Simulation summary

r2SCAN run on VCo4Ga3 (space group I4/mmm) finished: elastic stiffness c13 = 150.9 GPa, elastic stiffness c33 = 285.3 GPa, elastic stiffness c44 = 124.9 GPa, maximum spin magnetic moment on a single atom = 0.814 μ_B, isotropic Poisson ratio (VRH) = 0.285, polycrystalline longitudinal sound velocity = 6.090 km s⁻¹
MGGAC run on PtPdNi2Si2 (space group No. 99), Cu on the Ni site (Cu(Ni)), 1 of 8 replaced finished: density of states within about 0.4 eV of the Fermi energy = 0.258 states/eV per atom